With r2SCAN, we obtain for Cu6AlGe (Pmm2) a bulk modulus B_0 of 148 GPa.
With r2SCAN, we obtain for PdRh2Te6 (C2/m) a bulk modulus B_0 of 49 GPa.
With r2SCAN+U, we obtain for SrV8O18 (P2/c) a bulk modulus B_0 of 55 GPa.
Calculations on TiV2O6 (Cm) with r2SCAN+U+rVV10 yield a bulk modulus B_0 of 157 GPa.
With r2SCAN, we obtain for CaRhGa6 (P4/mmm) a bulk modulus B_0 of 81 GPa.
Calculations on Rh4AlGe3 (R3) with r2SCAN yield a bulk modulus B_0 of 170 GPa.
Calculations on YZr2Sn (Cmcm) with r2SCAN yield a bulk modulus B_0 of 79 GPa.
With r2SCAN+rVV10, we obtain for Ac2SnTe (I4_1/amd) a bulk modulus B_0 of 48 GPa.